a CuInP2S6-type monolayer of CuInP2S6, relaxed from a polar start, dipole pointing up / r²SCAN+rVV10 (remark: another form is lower than the polar one) / lattice constant 6.087 Å
CH₃OH(ads) → CH₂OH(ads) + H(ads) on hexagonal MoSi₂(101̄1) (Si termination) / harmonic transition-state theory on r²SCAN+rVV10//rev-vdW-DF2 (remark: the same calculation in rev-vdW-DF2 missed its lab check on barriers; the surface itself rearranges) / log10 of the backward rate constant in s⁻¹ (300 °C, per site at unit coverages) -2.3
gaseous CrCl3⁻, quintet, anion of: chromium trichloride / ωB97X-D3(BJ) / zero-point energy 0.081 eV
AlEt3 adsorbed on amorphous SiO2 with 4.1 OH per nm², coverage 0.69 per nm², reacted: split into AlC4H10 (on O) and C2H5 (on Si), 1 Al-C bond opened / ωB97M-V//r²SCAN+rVV10 (remark: the same calculation in r2SCAN+rVV10 missed its lab check; one small patch, and a learned potential made the glass; counts from the monomer, though the vapour can be largely dimers; the surface is metastable, as it has a lower form; other products may be lower) / reactive adsorption energy from the gas (negative if exothermic) -1.92 eV
diamond-cubic Ge [Fd-3m], interstitial H next to interstitial O, at the measured lattice, charge +1, atom: O with 1 H at 0.98 Å and 2 Ge at 1.91 Å, part of the defect / r2SCAN / Bader charge of O (ground state) -1.27 e
the reaction Ta(CH3CH(CH2)CH3)I4* → Ta(CH3C(CH2)CH3)I4* + H* on Al-terminated Al3Ta(110) / harmonic transition-state theory on r²SCAN+rVV10//rev-vdW-DF2 (remark: the same calculation in rev-vdW-DF2 missed its lab check on barriers) / log10 of the forward rate constant in s⁻¹ (200 °C) 1.9 / log10 of the forward rate constant in s⁻¹ (300 °C) 3.9 / log10 of the forward rate constant in s⁻¹ (400 °C) 5.3 / log10 of the backward rate constant in s⁻¹ (300 °C, per site at unit coverages) 8.3
boron substituting for a single rhodium atom 0.5 Å beneath the silicon-terminated (011) surface of RhSi in the MnP structure, axis convention b < a < c, B relaxes away from the substitutional site / rev-vdW-DF2 / height of B above the clean surface's top atoms -2.11 Å / displacement of B from the lattice site 1.97 Å / distance from B to the nearest Si 2.06 Å / distance from B to the nearest Rh 2.19 Å / Bader charge of B -0.80 e / largest displacement of a host atom 0.20 Å
tetragonal ordered Ge₀.₂₅Si₀.₇₅ [P4̄m2, #115], copper substitutional on germanium (CuGe), ordered structure, atoms exchanged with the bulk elements / HSE06 (remark: not checked against measurements) / formation energy with Fermi level in mid gap 2.54 eV / most stable charge with Fermi level in mid gap -1 e / formation energy with Fermi level at valence band top (charge 0) 2.59 eV / formation energy with Fermi level at valence band top (charge -1) 3.00 eV / formation energy with Fermi level at valence band top (charge -2) 3.83 eV